Computed values

amorphous Si3N4 with 4.3 NH2 and 4.3 NH per nm², reaction N-H* + Ru(EtCp)(dmpd) → N-Ru(dmpd)* + EtCpH (Ru(EtCp)(dmpd) = (2,4-dimethylpentadienyl)(ethylcyclopentadienyl)ruthenium) at a full inhibitor layer of acetylacetone (enol) (bound by Hacac + NH2* → C5H7O2* + NH3; 3.4 per nm²), less one molecule per cell,, 1.16 nm² cell, gas at 10 Pa
functional: transition-state theory on HSE06-D3(BJ)//r²SCAN+rVV10
remark: not checked against measurements; a spectator ligand has slipped on or left its metal; crowded by its periodic images; its edge-sharing tetrahedra may be unusually reactive; one patch of a glass that a learned potential made; the slab has a lower form; with estimated vibrations
log10 of the rate constant of the reaction from the adsorbed state in s⁻¹ (250 °C): -22.7

a-Ta2O5 with a surface OH coverage of 4.7 per nm², reaction Ru(tmm)(CO)3 → Ru(tmm)(CO)2* + CO (Ru(tmm)(CO)3 = tricarbonyl(trimethylenemethane)ruthenium) at a full inhibitor layer of ethanol (bound by EtOH + OH* → C2H5O* + H2O; 4.7 per nm²), less one molecule per cell,, in-plane cell area 1.27 nm², pressure of the gas 10 Pa
functional: transition-state theory on optB88-vdW//r²SCAN+rVV10
remark: not checked against measurements; a higher saddle may lie on the way; from a constrained structure, not a true saddle; one patch of a glass that a learned potential made; the constraint may raise the top; the slab has a lower form; with estimated vibrations
log10 of the rate constant of the reaction from the adsorbed state in s⁻¹ (250 °C): -20.0

bare Ru(0001), reaction Ru(chd)(CO)3 → C9H7O3Ru* + H* (by C-H scission; Ru(chd)(CO)3 = tricarbonyl(1,3-cyclohexadiene)ruthenium) at a full inhibitor layer of butanal (bound by butanal → C4H7O* + ½ H2; 3.8 per nm²), 1.57 nm² cell, gas at 10 Pa
functional: transition-state theory on optB88-vdW//r²SCAN+rVV10
remark: not checked against measurements; the inhibitors move aside, over an unknown barrier; with estimated vibrations
log10 of the rate constant of the reaction from the adsorbed state in s⁻¹ (250 °C): -0.2

TiN(100) (clean surface), reaction MoF6 → MoF6* (between the inhibitors) at a full inhibitor layer of butylphosphonic acid (bound by BuPO3H2 → PC4H10O3* + ½ H2; 5.6 per nm²), less one molecule per cell,, in-plane cell area 1.78 nm², pressure of the gas 10 Pa
functional: transition-state theory on optB88-vdW//r²SCAN+rVV10
remark: not checked against measurements; from a constrained structure, not a true saddle; the adsorbed precursor is ionized, so this holds only at about one per cell; the top may be a constrained point on the way into the layer; with estimated vibrations
log10 of the rate constant of the reaction from the adsorbed state in s⁻¹ (400 °C): 9.2

a-HfO2 with a surface OH coverage of 6.7 per nm², reaction O-H* + Hf(NEtMe)4 → O-Hf(NEtMe)3* + HNEtMe (Hf(NEtMe)4 = tetrakis(ethylmethylamido)hafnium) at a full inhibitor layer of aniline (bound by aniline + OH* → C6H6N* + H2O; 4.2 per nm²), less one molecule per cell,, in-plane cell area 1.19 nm², pressure of the gas 10 Pa
functional: transition-state theory on ωB97M-V//r²SCAN+rVV10
remark: not checked against measurements; a surface atom is drawn up, over an unknown barrier; an unconfirmed saddle; crowded by its periodic images; one patch of a glass that a learned potential made; with estimated vibrations
log10 of the rate constant of the reaction from the adsorbed state in s⁻¹ (250 °C): -1.4

amorphous Al2O3 with 7.2 OH per nm², reaction Ru(tmm)(CO)3 → Ru(tmm)(CO)2* + CO (Ru(tmm)(CO)3 = tricarbonyl(trimethylenemethane)ruthenium) at a full inhibitor layer of butylphosphonic acid (bound by BuPO3H2 + OH* → PC4H10O3* + H2O; 5.4 per nm²), less one molecule per cell,, 1.11 nm² cell, gas at 10 Pa
functional: transition-state theory on HSE06-D3(BJ)//r²SCAN+rVV10
remark: not checked against measurements; a structure isn't fully relaxed; from a constrained structure, not a true saddle; one patch of a glass that a learned potential made; other bonds change too; the reference layer relaxed to a lower form; the slab has a lower form; with estimated vibrations
log10 of the rate constant of the reaction from the adsorbed state in s⁻¹ (250 °C): -49.4

Cl-passivated Si(100)-2×1 with each dimer atom bonded to one Cl, reaction AsH3 → AsH2* + H* (opening one of the surface's Si-Si bonds), in-plane cell area 1.18 nm², pressure of the gas 10 Pa
functional: transition-state theory on ωB97M-V//r²SCAN+rVV10
remark: r2SCAN+rVV10 missed its lab check on sticking probabilities; with estimated vibrations
log10 of the rate constant of the reaction from the adsorbed state in s⁻¹ (250 °C): -10.4

amorphous SiO2 with 4.1 OH per nm², reaction O-H* + AlMe2(OiPr) → O-AlMe(OiPr)* + CH4 (AlMe2(OiPr) = isopropoxodimethylaluminium) at a full inhibitor layer of acetic acid (bound by AcOH + OH* → C2H3O2* + H2O; 3.4 per nm²), 1.45 nm² cell, gas at 10 Pa
functional: transition-state theory on rev-vdW-DF2//r²SCAN+rVV10
remark: not checked against measurements; an unconfirmed saddle; one patch of a glass that a learned potential made; the slab has a lower form; with estimated vibrations
log10 of the rate constant of the reaction from the adsorbed state in s⁻¹ (250 °C): 3.6

4H-SiC(0001) with 1 ML of H (one atop each surface Si), reaction Si-H* + MoO2Cl2 → Si-MoO2Cl* + HCl, in-plane cell area 0.98 nm², pressure of the gas 10 Pa
functional: transition-state theory on rev-vdW-DF2//r²SCAN+rVV10
remark: this method missed its lab check on sticking probabilities; a lower path may exist; on the hexagonally stacked one of this polytype's two terraces; with estimated vibrations
log10 of the rate constant of the reaction from the adsorbed state in s⁻¹ (250 °C): -13.0

(0001) surface of wurtzite CoO bearing 5.7 bridging OH groups per square nanometre, representing cobalt native oxide, reaction O-H* + Ru(EtCp)2 → O-Ru(EtCp)* + EtCpH (Ru(EtCp)2 = bis(ethylcyclopentadienyl)ruthenium) at a full inhibitor layer of butanethiol (bound by BuSH + OH* → C4H9S* + H2O; 5.7 per nm²), less one molecule per cell,, in-plane cell area 1.40 nm², pressure of the gas 10 Pa
functional: transition-state theory on HSE06-D3(BJ)//r²SCAN+rVV10
remark: not checked against measurements; a structure isn't fully relaxed; from a constrained structure, not a true saddle; with estimated vibrations
log10 of the rate constant of the reaction from the adsorbed state in s⁻¹ (250 °C): -52.5

pristine Cu(111), reaction [C2F3O2]* + Hf(NMe2)4 → NMe2* + [C2F3O2]Hf(NMe2)3* (Hf(NMe2)4 = tetrakis(dimethylamido)hafnium) at a full inhibitor layer of CF3COOH (bound by CF3COOH → C2O2F3* + ½ H2; 6.1 per nm²), in-plane cell area 1.48 nm², pressure of the gas 10 Pa
functional: transition-state theory on rev-vdW-DF2//r²SCAN+rVV10
remark: not checked against measurements; a lower path may exist; from a constrained structure, not a true saddle; the adsorbed precursor is ionized, so this holds only at about one per cell; with estimated vibrations
log10 of the rate constant of the reaction from the adsorbed state in s⁻¹ (250 °C): -42.6

pristine W(110), reaction HfCp(NMe2)3 → C11H22HfN3* + H* (by C-H scission; HfCp(NMe2)3 = (cyclopentadienyl)tris(dimethylamido)hafnium) at a full inhibitor layer of benzotriazole (bound by benzotriazole → C6H5N3*; 2.0 per nm²), in-plane cell area 1.48 nm², pressure of the gas 10 Pa
functional: transition-state theory on optB88-vdW//r²SCAN+rVV10
remark: not checked against measurements; an unconfirmed saddle; with estimated vibrations
log10 of the rate constant of the reaction from the adsorbed state in s⁻¹ (250 °C): -1.6

pristine Mo(110), reaction [C4H7O]* + Mo(NtBu)2(NMe2)2 → NMe2* + [C4H7O]Mo(NtBu)2(NMe2)* (Mo(NtBu)2(NMe2)2 = bis(tert-butylimido)bis(dimethylamido)molybdenum) at a full inhibitor layer of butanal (bound by butanal → C4H7O* + ½ H2; 5.9 per nm²), in-plane cell area 1.54 nm², pressure of the gas 10 Pa
functional: transition-state theory on optB88-vdW//r²SCAN+rVV10
remark: not checked against measurements; a structure isn't fully relaxed; from a constrained structure, not a true saddle; with estimated vibrations
log10 of the rate constant of the reaction from the adsorbed state in s⁻¹ (250 °C): -46.2

amorphous TiO2 with 4.1 OH per nm², reaction [C2H3O2]* + MoO2Cl2 → Cl* + [C2H3O2]MoO2Cl* at a full inhibitor layer of acetic acid (bound by AcOH + OH* → C2H3O2* + H2O; 4.1 per nm²), less one molecule per cell,, 1.46 nm² cell, gas at 10 Pa
functional: transition-state theory on rev-vdW-DF2//r²SCAN+rVV10
remark: not checked against measurements; from a constrained structure, not a true saddle; one patch of a glass that a learned potential made; with estimated vibrations
log10 of the rate constant of the reaction from the adsorbed state in s⁻¹ (400 °C): 8.6

bare C54-TiSi2(001), reaction Si-[C3H9Si]* + Hf(NMe2)4 → Si-Hf(NMe2)3* + [C3H9Si]NMe2* (Hf(NMe2)4 = tetrakis(dimethylamido)hafnium) at a full inhibitor layer of (dimethylamino)trimethylsilane (bound by SiMe3(NMe2) → SiC3H9* + C2H6N*; 1.3 per nm²), 1.57 nm² cell, gas at 10 Pa
functional: transition-state theory on rev-vdW-DF2//r²SCAN+rVV10
remark: not checked against measurements; other bonds change too; the slab has a lower form; with estimated vibrations
log10 of the rate constant of the reaction from the adsorbed state in s⁻¹ (250 °C): -11.2

pristine Pt(111), reaction Ru(tmm)(CO)3 → C7H5O3Ru* + H* (by C-H scission; Ru(tmm)(CO)3 = tricarbonyl(trimethylenemethane)ruthenium) at a full inhibitor layer of trimethoxy(propyl)silane (bound by Si(nPr)(OMe)3 → SiC6H15O3* + ½ H2; 1.8 per nm²), in-plane cell area 1.67 nm², pressure of the gas 10 Pa
functional: transition-state theory on rev-vdW-DF2//r²SCAN+rVV10
remark: not checked against measurements; an unconfirmed saddle; with estimated vibrations
log10 of the rate constant of the reaction from the adsorbed state in s⁻¹ (250 °C): -3.2